r2SCAN+rVV10 gives the ligand transfer F* + SiCl3(CH3) → Cl* + SiFCl2(CH3), which hands Cl to a top Sn atom (originally bonded to 6 F) on (001)-oriented SnF₄ surface (1.65 nm² supercell) a length of the new Cl-Sn bond in the product of 2.27 Å.